Computed values

Within G0W0@r²SCAN, CsTl4Sb2 (space group Cmmm) is found to have a hot-electron lifetime at 2 eV (G0W0) of 6.5 fs, a G0W0 electron inelastic mean free path at 2 eV of 4.1 nm, a G0W0 electron inelastic mean free path at 5 eV of 1.37 nm, a hot-hole lifetime at 2 eV (G0W0) of 4.7 fs and an inelastic scattering length of holes at 2 eV in the G0W0 approximation of 1.6 nm.

NaBeSb (space group P6₃/mmc) was studied in DFT-r2SCAN, where its magnetic moment per atom equals 0.00 μB per atom.

Within DFT-r2SCAN, YS (space group Pm-3m) is found to have a width of the photon-energy range with indefinite permittivity of 0.00 eV, a chroma of 13, a CIELAB L* of 50, an a* (redness/greenness) of 9, a CIELAB b* of 9 and a lowest plasma energy ħω_p over all polarisations of 4.61 eV.

Within Boltzmann equation in r²SCAN+U, MgMn₂Ga₂O₈ (space group Imm2) (temperature: 300) is found to have a mean fractional linewidth ⟨Γ/ω⟩ at T = 300 K from the r2SCAN+U phonon Boltzmann equation of 1.27 % and a coherence fraction κ_C/κ_L at 300 K (r2SCAN+U, BTE) of 1.83 %.